First-principles data

| formula | symmetry | system | method | remark | result |
|---|---|---|---|---|---|
| CNNb2Ta2 (11-20) surface | P3m1, no. 156 | 4.7 Å thin film | DFT-PBEsol | - | vacuum work function 3.6 eV |
| Ga2In6Se7Te | - | neutral V(In) defect (site 3 of 6) in a sheet, supercell size: 32 atoms | MS1 | doubtful | cell spin magnetic moment 0.333 μ_B; maximum local spin moment 0.044 μ_B |
| Ba7CaSr4 | P-3m1, no. 164 | La(Sr) defect (site 1 of 2), on 1 of 16 sublattice sites | B3LYP | doubtful | calculated largest gap near EF 0.457 eV; calculated energy gap between occupied and unoccupied states 0.457 eV; cell spin magnetic moment 3 μ_B; maximum local spin moment 0.092 μ_B |
| S2Sn | I4_1/amd, no. 141 | Ge(S) defect, on 1 of 16 sublattice sites | r2SCAN+rVV10 | doubtful: the moment doesn't fit the electron count, so bands are partly filled on this k-mesh | cell spin magnetic moment 0.667 μ_B; maximum local spin moment 0.216 μ_B |